First-principles data

- Ta2AgF12 [P-1]: r2SCAN+rVV10 Ag 4d electron count per atom (filled states) 9.2, Ag 4d-band center vs. VBM (occupied states) -1.95 eV, Ta 5d electron count per atom (filled states) 2.0, Ta 5d-band center vs. VBM (occupied states) -4.27 eV, F 2p electron count per atom (filled states) 5.5, F 2p-band center vs. VBM (occupied states) -2.90 eV
- MoInAgO5 [C2/c]: DFT-r2SCAN Ag 4d electron count per atom (filled states) 9.9, Ag 4d-band center vs. VBM (occupied states) -1.55 eV, In 5s electron count per atom (filled states) 0.5, In 5s-band center vs. VBM (occupied states) -5.53 eV, In 5p electron count per atom (filled states) 0.7, In 5p-band center vs. VBM (occupied states) -4.26 eV
- LaFe3Ga2 [P6/mmm]: DFT-r2SCAN Ga 4s electron count per atom (filled states) 1.2, band center ε_4s − EF of occupied Ga states -6.94 eV, Ga 4p electron count per atom (filled states) 2.4, band center ε_4p − EF of occupied Ga states -3.15 eV
- Ba3InSn8 [P3m1]: DFT-r2SCAN Sn 5s electron count per atom (filled states) 1.6, band center ε_5s − EF of occupied Sn states -6.94 eV, Sn 5p electron count per atom (filled states) 2.8, band center ε_5p − EF of occupied Sn states -2.75 eV
- AlB2-type MnB2 [P6/mmm]: DFT-r2SCAN Mn 3d electron count per atom (filled states) 5.6, band center ε_3d − EF of occupied Mn states -3.56 eV, B 2p electron count per atom (filled states) 2.7, band center ε_2p − EF of occupied B states -6.22 eV
- AlF3 [Cmmm]: DFT-r2SCAN Al 3p electron count per atom (filled states) 0.5, Al 3p-band center vs. VBM (occupied states) -3.57 eV, F 2p electron count per atom (filled states) 5.7, F 2p-band center vs. VBM (occupied states) -2.07 eV
- AlInTe3 [P2_1/c]: r2SCAN+rVV10 Te 5p electron count per atom (filled states) 4.3, Te 5p-band center vs. VBM (occupied states) -2.17 eV
- Rb4KCe3Se8 [R-3m]: r2SCAN+rVV10 Rb 4p electron count per atom (filled states) 6.0, band center ε_4p − EF of occupied Rb states -11.03 eV, K 3p electron count per atom (filled states) 6.0, band center ε_3p − EF of occupied K states -12.86 eV, Ce 5d electron count per atom (filled states) 2.0, Ce 4f electron count per atom (filled states) 1.0
- TlTbTe2 [R-3m]: r2SCAN+rVV10 Te 5p electron count per atom (filled states) 4.5, Te 5p-band center vs. VBM (occupied states) -2.77 eV
- C8H9BO5 [P-1]: r2SCAN+rVV10 C 2p electron count per atom (filled states) 2.7, C 2p-band center vs. VBM (occupied states) -4.46 eV, H 1s electron count per atom (filled states) 0.6, H 1s-band center vs. VBM (occupied states) -5.64 eV, B 2p electron count per atom (filled states) 1.3, B 2p-band center vs. VBM (occupied states) -4.69 eV
- C6H4N2O2S [P2_1/c]: r2SCAN+rVV10 C 2p electron count per atom (filled states) 2.4, C 2p-band center vs. VBM (occupied states) -5.56 eV, H 1s electron count per atom (filled states) 0.6, H 1s-band center vs. VBM (occupied states) -7.17 eV, O 2p electron count per atom (filled states) 4.0, O 2p-band center vs. VBM (occupied states) -6.15 eV
- C12H10Cl2N2Zn [P-1]: r2SCAN+rVV10 N 2p electron count per atom (filled states) 3.6, N 2p-band center vs. VBM (occupied states) -4.83 eV, H 1s electron count per atom (filled states) 0.7, H 1s-band center vs. VBM (occupied states) -5.71 eV, Zn 3d electron count per atom (filled states) 10, Zn 3d-band center vs. VBM (occupied states) -5.14 eV
- Ga3Zn4La [P4/mmm]: DFT-r2SCAN Ga 4s electron count per atom (filled states) 1.4, band center ε_4s − EF of occupied Ga states -6.73 eV, Ga 4p electron count per atom (filled states) 3.0, band center ε_4p − EF of occupied Ga states -2.78 eV
- C4H2O4Pb [P21/c]: r2SCAN+rVV10 C 2p electron count per atom (filled states) 2.4, C 2p-band center vs. VBM (occupied states) -5.01 eV, O 2p electron count per atom (filled states) 4.7, O 2p-band center vs. VBM (occupied states) -3.17 eV
- Ca2PdPt4Ga3 [P-4m2]: DFT-r2SCAN Pd 4d electron count per atom (filled states) 9.4, band center ε_4d − EF of occupied Pd states -2.88 eV, Pt 5d electron count per atom (filled states) 9.1, band center ε_5d − EF of occupied Pt states -3.54 eV, Ga 4s electron count per atom (filled states) 1.3, band center ε_4s − EF of occupied Ga states -6.93 eV
- C12H26N2O10 [P-1]: r2SCAN+rVV10 N 2p electron count per atom (filled states) 3.9, N 2p-band center vs. VBM (occupied states) -6.70 eV
- SnCa3Si2O9 [P2_1/c]: DFT-r2SCAN O 2p electron count per atom (filled states) 5.2, O 2p-band center vs. VBM (occupied states) -2.13 eV
- C8H16Cl2CuHg2N8 [P-1]: r2SCAN+rVV10 N 2p electron count per atom (filled states) 3.8, N 2p-band center vs. VBM (occupied states) -5.14 eV, H 1s electron count per atom (filled states) 0.6, H 1s-band center vs. VBM (occupied states) -6.47 eV, Cl 3p electron count per atom (filled states) 5.7, Cl 3p-band center vs. VBM (occupied states) -2.15 eV
- Ba3Au3Sn8 [C2/m]: DFT-r2SCAN Ba 5p electron count per atom (filled states) 6.0, band center ε_5p − EF of occupied Ba states -14.02 eV, Au 5d electron count per atom (filled states) 9.7, band center ε_5d − EF of occupied Au states -4.77 eV, Sn 5s electron count per atom (filled states) 1.6, band center ε_5s − EF of occupied Sn states -7.19 eV
- Au4BaGe2 [C2/m]: DFT-r2SCAN Ba 5p electron count per atom (filled states) 6.0, band center ε_5p − EF of occupied Ba states -13.53 eV, Au 5d electron count per atom (filled states) 9.7, band center ε_5d − EF of occupied Au states -4.44 eV, Ge 4s electron count per atom (filled states) 1.6, band center ε_4s − EF of occupied Ge states -8.71 eV
- SnPt2Sc2 [P4/mbm]: DFT-r2SCAN Sc 3d electron count per atom (filled states) 1.8, band center ε_3d − EF of occupied Sc states -2.73 eV, Pt 5d electron count per atom (filled states) 9.0, band center ε_5d − EF of occupied Pt states -3.62 eV, Sn 5s electron count per atom (filled states) 1.5, band center ε_5s − EF of occupied Sn states -7.69 eV
- TaSe2 [P-1]: r2SCAN+rVV10 Ta 5d electron count per atom (filled states) 3.9, Se 4p electron count per atom (filled states) 4.3, band center ε_4p − EF of occupied Se states -3.63 eV
- AuAsTe [Cm]: r2SCAN+rVV10 Au 5d electron count per atom (filled states) 9.5, band center ε_5d − EF of occupied Au states -4.84 eV, As 4s electron count per atom (filled states) 1.8, band center ε_4s − EF of occupied As states -10.81 eV, As 4p electron count per atom (filled states) 3.4, band center ε_4p − EF of occupied As states -3.40 eV
- C14H16ClNO2 [P2_1]: r2SCAN+rVV10 C 2p electron count per atom (filled states) 2.8, C 2p-band center vs. VBM (occupied states) -4.51 eV, H 1s electron count per atom (filled states) 0.7, H 1s-band center vs. VBM (occupied states) -4.81 eV, O 2p electron count per atom (filled states) 4.5, O 2p-band center vs. VBM (occupied states) -2.92 eV